DFT results

Crystal, Space group, Functional, Result
platinum rhodium selenide Pt3Rh6Se16, P2/m, r2SCAN+rVV10, volumetric mass density 8.19 g cm⁻³; E_compound − E_competing phases 49 meV/atom; cohesive energy of the solid 4.31 eV atom⁻¹; electronic density of states at the Fermi level N(E_F) 0.39 per eV per atom
tantalum niobium tungsten silicide Ta4Nb3WSi16, P222, r²SCAN, volumetric mass density 7.82 g cm⁻³; E_compound − E_competing phases 47 meV/atom; electronic density of states at the Fermi level N(E_F) 0.24 per eV per atom
Zr4O6(OH)4·H2O, Cc, r²SCAN, volumetric mass density 4.37 g cm⁻³; E_compound − E_competing phases 42 meV/atom; cohesive energy of the solid 5.78 eV atom⁻¹
Zn15PdTe15, Pmn21, r²SCAN, volumetric mass density 5.74 g cm⁻³; E_compound − E_competing phases 69 meV/atom; cohesive energy of the solid 2.44 eV atom⁻¹